Task: estimate the a collision-limit estimate on PBE0-D3(BJ) result for the gas-phase reaction [Ca(OiPr)2]2 → 2 Ca(OiPr)2 (remark: not checked against measurements).
Answer: log10 of an upper bound on the high-pressure rate constant in s⁻¹ (200 °C) -5.4, log10 of an upper bound on the high-pressure rate constant in s⁻¹ (300 °C) -0.5 and log10 of an upper bound on the high-pressure rate constant in s⁻¹ (400 °C) 2.8

Q: What does HSE06 on r2SCAN+rVV10 geometries give for a freestanding HfO$_2$ membrane with (001) faces and 6 cation layers, derived from the polar oIII polymorph (Pca2_1) (polar axis c, 1×2 cell, with 3 × (F⁻ added on the positive face and O replaced by F on the negative face) per 52 Å² cell) (remark: not checked against measurements)?
A: The energy of the crystal that it was cut from relative to the bulk monoclinic (P21/c) phase is 72.4 meV per cation.

Task: estimate the RPBE//r2SCAN+rVV10 result for trimethylaluminium adsorbed on W(110) (clean surface) (1.13 nm² cell) (remark: not checked against measurements).
Answer: molecular adsorption energy (negative if bound) -0.54 eV

Task: estimate the PBEsol result for an interstitial lithium atom in GaInZnO$_4$ [#160] (ordered model, charge +1).
Answer: distance from Li to O (the 4th to 5th nearest O) 2.53 Å, stretching force constant between Li and O (the 4th to 5th nearest O) -0.9 eV/Å², distance from Li to O (the 6th nearest O) 2.54 Å and stretching force constant between Li and O (the 6th nearest O) -0.9 eV/Å²

Task: estimate the scalar-relativistic ωB97M-V result for an isolated pair of neutral Si and Ni atoms (lowest electronic state found, classical scattering by the repulsive part of the potential, by centre-of-mass energy) (remark: not checked against measurements).
Answer: momentum-transfer cross section (at 100 eV) 2.81 Å², momentum-transfer cross section (at 300 eV) 1.73 Å², momentum-transfer cross section (at 1000 eV) 0.862 Å² and momentum-transfer cross section (at 3000 eV) 0.400 Å²

Task: estimate the ωB97X-D3(BJ) result for gaseous B(O)H⁺ (doublet, cation of: hydridooxoboron).
Answer: harmonic wavenumber (mode 1 of 4 in ascending order) 651 cm-1, harmonic wavenumber (mode 2 of 4 in ascending order) 740 cm-1, harmonic wavenumber (mode 3 of 4 in ascending order) 1484 cm-1 and harmonic wavenumber (mode 4 of 4 in ascending order) 2849 cm-1

Task: estimate the scalar-relativistic r2SCAN result for a free pair of neutral boron and sodium atoms (lowest electronic state found, classical scattering by the repulsive part of the potential, by centre-of-mass energy) (remark: not checked against measurements).
Answer: momentum-transfer cross section (at 100 eV) 1.43 Å², momentum-transfer cross section (at 300 eV) 0.721 Å², momentum-transfer cross section (at 1000 eV) 0.272 Å² and momentum-transfer cross section (at 3000 eV) 0.0877 Å²

Q: What does r2SCAN ΔSCF on r2SCAN+rVV10 geometries give for an O atom (bonded to Ru, and to Si and Ti of the surface; one of 2 alike) of intact adsorbed RuO4 on clean C54 TiSi$_2$(001) surface (coverage 0.64 per nm²) (remark: not checked against measurements; the thin slab distorts; the surface is metastable, as it has a lower form; partly dissociated, with a bond stretched by over 18%; at best metastable, as a reacted form is lower; a bond of the surface opens)?
A: The core-level O 1s binding-energy shift (relative to O bonded to Ru in gaseous RuO4, after adding the adsorbate-free surface's work function) is -5.28 eV, the initial-state part of the O 1s shift (relative to O bonded to Ru in gaseous RuO4, after adding the adsorbate-free surface's work function) is -2.79 eV and the final-state (screening) part of the O 1s shift (relative to O bonded to Ru in gaseous RuO4, after adding the adsorbate-free surface's work function) is -2.49 eV.

Task: estimate the PBEsol on HSE06 geometries result for In on Si's site next to Sn on Si's site in diamond cubic Si [Fd-3m] (charge 0, spin 1/2, about C3v symmetry, nucleus: Si with 3 Si at 2.34 to 2.35 Å and 1 Sn at 2.52 Å, 2.52 Å from the atom with the most spin, mean of 3 alike) (remark: the isotropic part lacks core polarization).
Answer: isotropic ²⁹Si hyperfine coupling a 0.88 MHz and axial ²⁹Si hyperfine coupling b (A∥ = a + 2b) -3.21 MHz

Task: estimate the r2SCAN+rVV10 result for ZrO$_2$:Gd (Pca2₁, 6.25% cation-site substitution, 1.56% of O sites vacant for charge balance) ((111) film at +1% biaxial strain, one quasi-random Zr30Gd2O63 cell).
Answer: volume per cation site 34.82 Å³, mean polar displacement of the anions from their fluorite sites 0.250 Å and mean in-plane stress (positive if tensile) 3.7 GPa

Q: What does r2SCAN+rVV10 give for a 6-atom Ru cluster on monolayer 1T-PtSe2 (unreacted with the surface) (remark: this method missed its lab check; rests on an intact structure that is metastable against reacting with the surface; the flat form isn't level)?
A: The energy of the heaped or upright form less the flat-lying form is -1.65 eV.

Task: estimate the HSE06 result for Y,Sc-codoped m-ZrO$_2$ (P21/c), 3.12% Y and 3.12% Sc per cation site, compensating V_O on 1.56% of O sites (stress-free, one quasi-random Zr30YScO63 cell) (remark: not checked against measurements).
Answer: shortest edge of the pseudocubic cell 5.164 Å, middle edge of the pseudocubic cell 5.204 Å and longest edge of the pseudocubic cell 5.323 Å